DFT results

We ran r2SCAN+rVV10 + spin-orbit coupling on h-BN (monolayer, free-standing), defect: Sn_N (remark: the conduction band edge is a weakly bound state; such values missed their lab check) and found that its (+/0) level's depth below the conduction band minimum is 4.46 eV and its (0/-) level's depth below the conduction band minimum is 2.06 eV.